Computed values

A sheet of triclinic ordered SnS1.5Se0.5 [P-1] (2 layers) was studied in SCAN+rVV10, where its electron affinity equals 5.33 eV.
Within TASK, the (110) face of orthorhombic HfSnS3Se [Imm2] (15.6 Å film) is found to have an electron affinity of 5.04 eV.
A sheet of WSSe was studied in r2SCAN+SOC, where its electron affinity equals 3.89 eV.
Within DFT-PBEsol, the (100) face of tetragonal CdSn2Te3 [I4/mmm] (8.8 Å film) is found to have an electron affinity of 4.35 eV.